{"compound": "ordered Al0.5In2.5GaN3As", "space_group": "#44", "method": "r2SCAN+rVV10", "remark": "doubtful: it includes the strain energy of another functional's geometry", "mixing energy relative to In3GaN3As and Al3GaN3As in the Amm2 structure [meV per atom]": 42.17}